First-principles data

compound, symmetry, system, functional, remark, result
Ti4C3Bi, R-3m, -, MACE-MPA-0 (machine-learned potential), without LO-TO splitting, highest phonon wavenumber at q = 0 (without LO–TO splitting) 641 cm-1
Pd5SnSi, P4/mmm, "point defect V_Si^{0}, 28-atom simulation cell, with respect to the elemental phases", DFT-PBEsol, -, ΔEf 4.25 eV
Pb6TeSe3Br4, P1, -, PET-MAD-S 1.6 (machine-learned potential), -, B0 13 GPa
AlBiS2, C2/m, "Sn substituting for Al, 1 in 8", DFT (LDA), -, N(E) within ~0.4 eV of EF 0.126 states/eV per atom
L12 titanium trialuminide, Pm-3m, "point defect Mg_Ti, 1/8 substitution", WC, -, N(E) within ~0.4 eV of EF 0.539 states/eV per atom
LaCuO3, R-3c, "point defect Cl_O, 1/24 substitution", MS0, doubtful: it includes the strain energy of another functional's geometry, energy of substitution 2.43 eV
SrNiIn4, Cmcm, "(110) surface, d_slab = 4.3 Å", DFT-PBEsol, -, work function φ 3.68 eV
V3Mo4, I4/mmm, "(100) surface, d_slab = 6.1 Å", DFT-PBEsol, -, N(E) within ~0.2 eV of EF 1.222 states/eV per atom
TiRu6Si5, Cmmm, -, r2SCAN+SOC, -, theoretical bandgap energy 0.00 eV
Pb6SSe2Te3, P3m1, "point defect Sb_Pb (site 1 of 6), 1/18 substitution", MVS, -, theoretical largest Eg near the Fermi energy 0.728 eV; theoretical gap between the highest occupied and lowest unoccupied levels 0.000 eV
Ga6P4SbAs, C222, "point defect As_P^{0} (site 2 of 2), 48-atom simulation cell, with respect to the elemental phases", DFT-HSE06, -, ΔEf 0.05 eV
HfRu3C, Pm-3m, "point defect Hf_Ru^{0}, 40-atom host supercell", DFT-r2SCAN, -, average outward displacement of the defect's nearest neighbors 0.061 Å; maximum atomic displacement in the host lattice 0.108 Å